DFT results

r2SCAN+U predicts that the tungsten oxide WO3 (P63, No. 173) has a density of 6.45 g/cm³ and an energy above competing phases of 10 meV/atom. When WO3 (P21/c) is measured, the density is 7.16 g/cm³ (specific gravity).

r2SCAN gives CoAsTe (P213, No. 198) a density of 8.08 g/cm³, an energy above competing phases of 33 meV/atom and a cohesive energy of 3.48 eV/atom.

r2SCAN+U gives the manganese titanium oxide MnTiO4 (Pmc21, No. 26) a density of 4.29 g/cm³ and an energy above competing phases of 46 meV/atom.

r2SCAN predicts that SrC3Br (P-3m1, No. 164) has a density of 3.62 g/cm³, an energy above competing phases of 33 meV/atom, a cohesive energy of 5.95 eV/atom and a states at Fermi level of 0.09 per eV per atom.

r2SCAN gives Sn6SbAs7 (R-3, No. 148) a density of 6.74 g/cm³, an energy above competing phases of 40 meV/atom, a cohesive energy of 3.04 eV/atom and a states at Fermi level of 0.35 per eV per atom.

rev-vdW-DF2 predicts that SnGeSe2 (Pmn21, No. 31) has a density of 5.72 g/cm³ and an energy above competing phases of 11 meV/atom.

r2SCAN gives CmO2 (Fm-3m) a density of 11.64 g/cm³, an energy above competing phases of -11 meV/atom, a cohesive energy of 6.18 eV/atom and a states at Fermi level of 0.64 per eV per atom.

r2SCAN gives Cu3Li4Ge2C6 (P3, No. 143) a density of 3.74 g/cm³, a cohesive energy of 4.83 eV/atom and a states at Fermi level of 0.16 per eV per atom.